HSE06 on r²SCAN geometries run on In₂O₃ (amorphous), In atom (bonded to 6 O at 2.14 to 2.29 Å), pristine, quenched model 7 (remark: such values missed their lab check, which had only other elements; a learned potential made the glass) finished: quadrupole coupling C_Q of ¹¹⁵In = 202 MHz
HSE06 run on zinc-blende SiGe (F-43m), Ni on Si's site, an ordered alloy, in its lowest form at each charge (remark: the same atoms are lower as another defect; the spin is unsure; not checked against measurements) finished: transition level above valence band (0/-1) = 0.38 eV, pressure coefficient of the transition level's height above the valence band (0/-1) = 0 meV/GPa, pressure coefficient of the transition level's depth below the conduction band (0/-1) = -18 meV/GPa